Calculated properties

r²SCAN gives InSnSbO6 (P42nm) a volume per atom of 12.2 Å³/atom.
r²SCAN gives YSiI (P-3m1) a volume per atom of 28.5 Å³/atom.
r²SCAN predicts that trigonal Re<sub>6</sub>RuOs (P-3m1, no. 164) has a volume per atom of 14.4 Å³/atom.
r²SCAN predicts that hexagonal CsHf<sub>3</sub>Sb<sub>5</sub> (P6/mmm, no. 191) has a volume per atom of 32.1 Å³/atom.
r²SCAN gives cubic Mn<sub>4</sub>Fe<sub>3</sub>Co<sub>8</sub>Ge (Pm-3m, no. 221) a volume per atom of 11.5 Å³/atom.
r²SCAN predicts that orthorhombic ScCoB<sub>2</sub> (Pnma, no. 62) has a volume per atom of 10.0 Å³/atom.
r²SCAN gives LiZr3TaN6 (Fdd2) a volume per atom of 12.4 Å³/atom.
r²SCAN gives K3LiTe (P-6m2) a volume per atom of 50.4 Å³/atom.
r²SCAN+U predicts that orthorhombic K<sub>2</sub>NiO<sub>3</sub> (Cmcm, no. 63) has a volume per atom of 14.7 Å³/atom.
r²SCAN+rVV10 predicts that orthorhombic Rb<sub>6</sub>In<sub>3</sub>As<sub>5</sub> (Cmce, no. 64) has a volume per atom of 33.9 Å³/atom.
r²SCAN+rVV10 gives orthorhombic Rb<sub>3</sub>KGa<sub>4</sub>O<sub>8</sub> (P2<sub>1</sub>2<sub>1</sub>2<sub>1</sub>, no. 19) a volume per atom of 15.8 Å³/atom.
r²SCAN+D4 gives rhombohedral SiTe<sub>2</sub> (R-3m, no. 166) a volume per atom of 28.5 Å³/atom.
r²SCAN gives trigonal MgCu<sub>6</sub>Zn<sub>5</sub> (P-3m1, no. 164) a volume per atom of 12.8 Å³/atom.
r²SCAN predicts that TaAsP (C2/m) has a volume per atom of 16.9 Å³/atom.
r²SCAN gives triclinic Li<sub>5</sub>Si<sub>2</sub>B<sub>12</sub> (P-1, no. 2) a volume per atom of 10.3 Å³/atom.
r²SCAN+rVV10 predicts that tetragonal BaHg<sub>2</sub>ZnTe<sub>4</sub> (I-42m, no. 121) has a volume per atom of 32.4 Å³/atom.
vdW-DF-cx predicts that orthorhombic ThTeSe<sub>2</sub> (Cmcm, no. 63) has a volume per atom of 26.4 Å³/atom.
r²SCAN0 gives tetragonal Hf<sub>2</sub>ZrO<sub>6</sub> (I4<sub>1</sub>/amd, no. 141) a volume per atom of 14.0 Å³/atom.
r²SCAN predicts that hexagonal BaHg<sub>5</sub> (P6/mmm, no. 191) has a volume per atom of 28.4 Å³/atom.
r²SCAN predicts that orthorhombic Ag<sub>2</sub>CdGeTeS<sub>3</sub> (Pmn2<sub>1</sub>, no. 31) has a volume per atom of 24.9 Å³/atom.
r²SCAN predicts that ScHfN2 (P63/mmc) has a volume per atom of 11.4 Å³/atom.
r²SCAN predicts that monoclinic Ga<sub>3</sub>O<sub>4</sub> (C2/m, no. 12) has a volume per atom of 12.9 Å³/atom.
r²SCAN predicts that Hf2Ta2O9 (P2/m) has a volume per atom of 13.9 Å³/atom.
HSE gives rhombohedral KInHf<sub>2</sub>N<sub>4</sub> (R-3m, no. 166) a volume per atom of 13.6 Å³/atom.